Simulation summary

crystal	space group	system	functional	remark	result	expt.
C	Fd-3m, #227	substitutional As on the C site at the Lomer dislocation core, Burgers vector 1/2⟨110⟩, line along ⟨110⟩, glide plane (001), core structure: 5/7 ring, one defect per 10.1 Å of line	HSE06 on r²SCAN geometries	the same calculation in r2SCAN missed its lab check in Si; the crystal between the cell's cores is strongly sheared	binding energy to the dislocation (positive if they attract, Fermi level 0.03 eV above the valence band) 4.99 eV; binding energy to the dislocation (positive if they attract, Fermi level 4.49 eV above the valence band) 7.36 eV	-
CH3N(CH2)CH2* → CH3N(CH)CH2* + H* on Ni(111)	-	-	optB88-vdW//rev-vdW-DF2	not checked against measurements	reaction energy (each species adsorbed separately) -0.06 eV	-
a-InGaZnO (In:Ga:Zn = 2:2:1)	-	O atom (of a hydroxyl; neighbours In at 2.15 Å (which has 5 O), In at 2.22 Å (7 O); H at 0.980 Å; 0.98 Å from the defect) at interstitial H (charge -1; as a hydroxyl; nearest metals Zn at 2.4 Å, In at 2.7 Å, In at 2.8 Å, Ga at 2.9 Å and In at 3.1 Å)	r²SCAN	not checked against measurements; a learned potential made the glass; metals trap two of the electrons, and in HSE06 such forms are almost never as stable as charge +1; without the cell's charged background, about 0.2 eV higher per unit of positive charge; with the core hole its sign may differ	initial-state O 1s binding-energy shift (relative to its element's mean in the defect-free film) 0.06 eV; initial-state O 1s binding-energy shift (relative to the same atom without the defect) 0.13 eV	-
gas-phase reaction TaCl4(SH) → TaCl4 + SH	-	-	a collision-limit estimate on r²SCAN-D4//PBE0-D3(BJ)	not checked against measurements	log10 of an upper bound on the high-pressure rate constant in s⁻¹ (200 °C) -13.2; log10 of an upper bound on the high-pressure rate constant in s⁻¹ (300 °C) -7.8; log10 of an upper bound on the high-pressure rate constant in s⁻¹ (400 °C) -4.0	-
BSG (Si30B8O72, B:Si = 4:15)	-	reaction B-O + NH3 → B-NH2 + H-O of one molecule with one B-O bond, one typical site, d(B–O) = 1.36 Å, ∠B–O–Si = 145°, attacked B coordination 3 O, leaving O coordination 1 B + 1 Si	r²SCAN+rVV10	the glass is a bond-switching model; other bonds change too	zero-point correction to the energy of the molecule beside the bond before it reacts (relative to the free gas and the empty glass) 0.18 eV	-
bare Mo(110)	-	C atom (in C4H12NSi; bonded to 3 H and N; one of 2 alike) of reacted SiMe3(NMe2) (split into C4H12NSi (on Mo) and CH3 (on Mo)), coverage 0.89 per nm²	r²SCAN on r²SCAN+rVV10 geometries	other products may be lower	Bader charge of C (ground state) 0.28 e; Bader charge of C (with the core hole, counting its charge) -0.81 e; adsorbate's gain of Bader electrons with the core hole (which overstates the charge transfer) 0.54; range of the initial-state C 1s shifts over the like atoms (highest less lowest) 0.24 eV	-
amorphous In-Zn oxide (In:Zn = 5:1)	-	In atom (bonded to 5 O at 2.01 to 2.20 Å), defect-free, quenched sample 1	r²SCAN	such values missed their lab check, which had only other elements; a learned potential made the glass	quadrupole coupling C_Q of ¹¹⁵In -192 MHz; field-gradient asymmetry η 0.40	-
sinoite (Si2ON2)	-	Ru_i	r²SCAN with HSE06 band edges	a lower state may be missing; a charge may not be stable; the carriers may be the host's own	lowest stable charge -3 e	-
BaAu2	P6/mmm, #191	crystal structure from r2SCAN	r²SCAN	-	product ρλ of resistivity and mean free path (constant mean free path, along a) 20.7 ×10⁻¹⁶ Ω m²; product ρλ of resistivity and mean free path (constant mean free path, along c) 38.1 ×10⁻¹⁶ Ω m²; product ρλ of resistivity and mean free path (constant mean free path, from the conductivity's mean over directions) 24.4 ×10⁻¹⁶ Ω m²	-
perovskite SrTiO3 with 1 Mg for Ti and 2 Nb for Ti in 8 formula units	-	lowest arrangement found, stress-free, space group P1	r²SCAN+rVV10	not checked against measurements; its symmetry isn't settled	mean bond length of Sr 2.737 Å; shortest bond of Sr 2.569 Å; effective coordination number of Sr 11.0; largest displacement of Sr from its ideal site 0.10 Å; mean bond length of Mg 2.047 Å; shortest bond of Mg 2.035 Å	-
monoclinic (P21/c) ZrO2 with Y on 6.25% of the cation sites and compensating vacancies on 1.56% of the O sites, with the dopants filling adjacent cation planes in turn, normal to the polar phase's b axis	-	stress-free, Zr30Y2O63 cell	r²SCAN+rVV10	-	mean static permittivity (at fixed strain) 19.5; mean optical permittivity 4.80; lowest principal static permittivity (at fixed strain) 16.2; middle principal static permittivity (at fixed strain) 20.5; highest principal static permittivity (at fixed strain) 21.9	-
N on S's site in free-standing monolayer MoS2 (2H) under 4% biaxial tension	-	-	r²SCAN+rVV10	such values missed their lab check	transition level above valence band (+1/0) -0.16 eV; transition level below conduction band (+1/0) 1.04 eV; transition level relative to the vacuum level (+1/0) -6.06 eV; transition level above valence band (0/-1) 0.67 eV; transition level below conduction band (0/-1) 0.21 eV; transition level relative to the vacuum level (0/-1) -5.23 eV	-
GaN	-	V_N–As_N, charge -1, atom: As with 4 Ga at 2.27 to 2.33 Å, part of the defect	r²SCAN	-	Bader charge of As (ground state) -0.94 e	-
ZnO (space group P63mc) with 2.08% Ga occupancy of the Zn sites (8.8×10²⁰ Ga atoms per cm³)	-	neutral dopants arranged periodically, fixed undoped r2SCAN cell, without spin-orbit interaction	LAK on r²SCAN geometries	the same calculation in HSE06 missed its lab check	theoretical change in the band gap on doping (between the host-like band edges) -0.036 eV	-
adsorbate-free CoSi2(111) cut to expose an intact Si-Co-Si sandwich layer	-	surface Si atom (bonded to 3 Co and 3 Si, and to N of the adsorbate; 0.1 Å below the adsorbate-free surface's top heavy atom) beside intact adsorbed MeNH2, adsorbate coverage of 0.91 per nm²	r²SCAN ΔSCF on r²SCAN+rVV10 geometries	its lab check passed, but had no case like this	core-level Si 2p3/2 binding energy (from the Fermi level, calibrated to one measured line) 99.50 eV; core-level Si 2p3/2 binding-energy shift (relative to the substrate's own line) 0.11 eV; initial-state part of the Si 2p3/2 shift (relative to the substrate's own line) 0.12 eV; final-state (screening) part of the Si 2p3/2 shift (relative to the substrate's own line) -0.01 eV	-
an isolated pair of neutral He and Rh atoms	-	lowest electronic state found	scalar-relativistic r²SCAN	-	energy of the next electron configuration found above the lowest (1 Å apart) 0.01 eV; energy of the next electron configuration found above the lowest (1.1 Å apart) 0.08 eV; energy of the next electron configuration found above the lowest (1.2 Å apart) 0.15 eV; energy of the next electron configuration found above the lowest (1.3 Å apart) 0.19 eV; energy of the next electron configuration found above the lowest (1.4 Å apart) 0.22 eV; energy of the next electron configuration found above the lowest (1.5 Å apart) 0.23 eV	-
Langmuir–Hinshelwood step H2* + F* → HF* + H* on Si/Ti-terminated Ti5Si3(0001)	-	-	r²SCAN+rVV10//rev-vdW-DF2	the same calculation in rev-vdW-DF2 missed its lab check; run without spin, with rev-vdW-DF2's change with spin added; the program warned about an electronic state; a much lower path may exist	activation barrier from the separately adsorbed reactants 2.94 eV	-
HfN	Fm-3m, #225	(110) surface plane, slab: 16.0 Å, cut: stepped, 2D cell: 4.52 Å × 6.40 Å	r²SCAN	r2SCAN probably overstates the clean faces' magnetism	work function 2.59 eV	HfN (Fm-3m): work function = 3.7 eV
ionizing electron–CoCl(CO)3 collision producing CoCl(CO)2 + CO⁺ + 2e in the gas phase	-	-	r²SCAN-D4//ωB97X-D3(BJ)	not checked against measurements; a ground state's spin is unsure	thermochemical threshold energy at 0 K 15.05 eV	-
gaseous SnMe3I⁻	-	doublet, anion of: iodotrimethyltin	ωB97X-D3(BJ)	-	shortest Sn-C distance (center to ligand) 2.171 Å; longest Sn-C distance (center to ligand) 2.228 Å; Sn-I distance 3.091 Å; smallest C-Sn-C angle 99 degrees; largest C-Sn-C angle 102 degrees; smallest C-Sn-I angle 93 degrees	-
Si4O5N2 (amorphous)	-	one Cl2 molecule	r²SCAN on r²SCAN+rVV10 geometries	not checked against measurements; a learned potential made the glass; for the intact gas, which may also react with the glass	barrier to permeation (highest point of the easiest path through the glass, relative to the free gas, median over 5 cells) 3.20 eV; barrier to diffusion (highest point of the easiest path through the glass, relative to the lowest site, median over 5 cells) 3.21 eV	-
a-Si3N4 with an areal density of 4.3 per nm² for NH2 and 4.3 per nm² for NH	-	MoCl5 adsorbed on a full inhibitor layer of HCOOH (bound by HCOOH + NH2* → CHO2* + NH3; 4.3 per nm²), 1.16 nm² periodic slab, gas held at 10 Pa	transition-state theory on optB88-vdW//r²SCAN+rVV10	not checked against measurements; one patch of a glass that a learned potential made; the slab has a lower form; with estimated vibrations	log10 of the equilibrium fractional coverage by the intact molecule, ignoring reactions (400 °C) -5.0	-
amorphous Al2O3 with 7.2 OH per nm²	-	reaction OH* + CF3C2H4SH → C3H4F3S* + H2O, 1.11 nm² cell	ωB97M-V//r²SCAN+rVV10	not checked against measurements; one patch of a glass that a learned potential made; the slab has a lower form	reaction energy (from the separated reactants to the adsorbed products) -0.97 eV; reaction energy (from the separated reactants to the separated products) -0.04 eV; desorption energy of the gaseous product 0.93 eV	-
amorphous InGaZnO4 of low density (4.75 g/cm³)	-	In atom (bonded to 4 O; 3.81 Å from the defect) at interstitial H (charge +1; as a hydroxyl; nearest metals Ga at 2.4 Å, In at 2.7 Å, Zn at 2.9 Å, In at 2.9 Å and Zn at 3.2 Å)	HSE06 on r²SCAN geometries	such values missed their lab check, which had only other elements; a learned potential made the glass	quadrupole coupling C_Q of ¹¹⁵In -358 MHz	-
a-InGaZnO (In:Ga:Zn = 1:1:4)	-	O atom (bonded to 1 In, 1 Ga and 2 Zn at 1.82 to 2.53 Å), pristine structure from quench run 4	r²SCAN	such values missed their lab check; a learned potential made the glass	quadrupole coupling C_Q of ¹⁷O -3.56 MHz; field-gradient asymmetry η 0.88	-
4-layer stack of GaSe in AbbA BccB AbbA BccB stacking	-	site letters run upward through the stack, cations lowercase and anions uppercase	rev-vdW-DF2 with spin-orbit coupling	not checked against measurements	share of the conduction band minimum on layer 1 from the bottom 22 %; share of the conduction band minimum on layer 2 from the bottom 29 %; share of the conduction band minimum on layer 3 from the bottom 29 %; share of the conduction band minimum on layer 4 from the bottom 20 %	-
individual W ad-atom on W(110) whose topmost layer has one in four atoms replaced by Pt	-	-	transition-state theory on r²SCAN+rVV10	not checked against measurements; the added element's arrangement is assumed	rate per path of hopping in the easiest direction (25 °C) 8.8e-12 s⁻¹; rate per path of hopping in the easiest direction (100 °C) 4.5e-07 s⁻¹; rate per path of hopping in the easiest direction (250 °C) 0.11 s⁻¹; rate per path of hopping in the easiest direction (400 °C) 99 s⁻¹	-
gas-phase reaction GeMe(NH2)3 → GeMe(NH2)2 + NH2	-	-	PBE0-D3(BJ)	not checked against measurements	bond dissociation enthalpy at 298 K 353.7 kJ/mol; reaction entropy at 298 K and 1 bar 177 J/(mol K)	-
aqueous-phase peracetic acid oxidation of the Si-Sn bond in a SiH3-SnH3 cluster representing SiGeSn	-	one-step oxidation pathway at c_etchant = 1 M, model with 3 additional explicit H₂O	r²SCAN-D4/SMD//B3LYP-D4	this method missed its lab check; the change with temperature is unreliable	log10 of the Eyring rate per bond in s⁻¹ (80 °C, 1 mol/L of etchant) 1.1	-
bixbyite In2O3	Ia-3, #206	O_i, charge -1, spin 1/2, about C1 symmetry, nucleus: In with 7 O at 2.14 to 2.38 Å, 2.38 Å from the atom with the most spin	r²SCAN on HSE06 geometries	this charge is never the stable one; the isotropic part lacks core polarization	isotropic ¹¹⁵In hyperfine coupling a -158 MHz; axial ¹¹⁵In hyperfine coupling b (A∥ = a + 2b) 3.90 MHz	-
amorphous In-Ga-Zn oxide (In:Ga:Zn = 1:3:6)	-	Ga atom (bonded to 4 O at 1.79 to 1.91 Å), defect-free, quenched sample 4	LAK on r²SCAN geometries	such values missed their lab check; a learned potential made the glass	quadrupole coupling C_Q of ⁷¹Ga -18.2 MHz	-
SiH3Cl on the (111) surface of copper	-	-	rev-vdW-DF2	this method missed its lab check	adsorption energy (negative if bound) -0.39 eV; formation energy (against SiH4(g), HCl(g) and H2(g)) -1.14 eV	-